DFT results

With DFT (LDA), we obtain for the (11-20) surface plane of iron palladium (FePd) in R-3m (9.5 Å film) a near-Fermi-level density of states (DOS, window half-width ≈ 0.2 eV) of 0.930 states/eV per atom, a spin polarisation of the electronic states near the Fermi level of -67.08 % and a largest local spin magnetic moment μ_spin of 3.141 Bohr magnetons. With DFT-PBEsol, we obtain for ordered NbAs0.5P0.5(010) in Imm2 (6.9 Å film) a near-Fermi-level density of states (DOS, window half-width ≈ 0.2 eV) of 0.607 states/eV per atom. With DFT-PBE, we obtain for Co2Cu2Ni3 in R3m a near-Fermi-level density of states (DOS, window half-width ≈ 0.2 eV) of 1.035 states/eV per atom, a spin polarisation of the electronic states near the Fermi level of -65.93 % and a largest local spin magnetic moment μ_spin of 1.774 Bohr magnetons. Calculations on a (010)-oriented film of MoTa (about 14 Å thick ({110} on the underlying cubic axes), with W for the outermost Ta) with BLYP yield a near-Fermi-level density of states (DOS, window half-width ≈ 0.2 eV) of 0.679 states/eV per atom. Calculations on the (010) surface of TaW in P2/m (11.3 Å film) with DFT-PBEsol (remark: doubtful) yield a near-Fermi-level density of states (DOS, window half-width ≈ 0.2 eV) of 0.842 states/eV per atom. Calculations on the (001) surface plane of lithium iron(III) oxide (LiFeO2) in I4_1/amd (8.1 Å film) with DFT-PBEsol yield a near-Fermi-level density of states (DOS, window half-width ≈ 0.2 eV) of 0.426 states/eV per atom, a spin polarisation of the electronic states near the Fermi level of -36.44 % and a largest local spin magnetic moment μ_spin of 3.299 Bohr magnetons. With DFT-PBEsol, we obtain for CN3Nb2Ta2(010) in C2/m (6.0 Å film) a near-Fermi-level density of states (DOS, window half-width ≈ 0.2 eV) of 0.609 states/eV per atom. With PW91, we obtain for Pd5PtSi3 in Amm2 a near-Fermi-level density of states (DOS, window half-width ≈ 0.2 eV) of 0.206 states/eV per atom. With RPBE, we obtain for IrRh5(100) in C2/m (13.3 Å film) a near-Fermi-level density of states (DOS, window half-width ≈ 0.2 eV) of 1.442 states/eV per atom. With DFT-PBEsol, we obtain for the (001) surface of γ-TiCu in P4/nmm (11.8 Å film) a near-Fermi-level density of states (DOS, window half-width ≈ 0.2 eV) of 1.148 states/eV per atom. With PBEsol+U, we obtain for a (100)-oriented film of vanadium dioxide (VO2) (about 9 Å thick, with Se for the outermost O) a near-Fermi-level density of states (DOS, window half-width ≈ 0.2 eV) of 0.204 states/eV per atom, a spin polarisation of the electronic states near the Fermi level of 79.43 % and a largest local spin magnetic moment μ_spin of 1.498 Bohr magnetons. With DFT (LDA), we obtain for a (110)-oriented film of RuSc (about 9 Å thick) (remark: doubtful: the average over energy may be far from the value at the Fermi level itself, and can even change the other way) a near-Fermi-level density of states (DOS, window half-width ≈ 0.2 eV) of 0.947 states/eV per atom. With DFT-PBEsol, we obtain for a (100)-oriented film of lithium vanadium oxyfluoride (Li2VO2F) (about 9 Å thick (on the ordered crystal's own axes), with Mn for the outermost V) a near-Fermi-level density of states (DOS, window half-width ≈ 0.2 eV) of 0.185 states/eV per atom, a spin polarisation of the electronic states near the Fermi level of 3.51 % and a largest local spin magnetic moment μ_spin of 2.679 Bohr magnetons. With DFT-PBE, we obtain for D022 Ga3Nb a near-Fermi-level density of states (DOS, window half-width ≈ 0.2 eV) of 0.162 states/eV per atom. With DFT-r2SCAN, we obtain for Au2La(10-11) in P6/mmm (13.5 Å film) a near-Fermi-level density of states (DOS, window half-width ≈ 0.2 eV) of 0.791 states/eV per atom. With r²SCAN+SOC, we obtain for N3VW2(010) in Amm2 (7.1 Å film) a near-Fermi-level density of states (DOS, window half-width ≈ 0.2 eV) of 0.407 states/eV per atom.